First-principles data

vdW-DF-C09 run on Ba2ScTaO6 [P4/mmm], neutral O vacancy (next to 2 Sc), 30-atom cell, from the pure elements (remark: doubtful: it includes the strain energy of another functional's geometry) finished: defect formation energy = 5.97 eV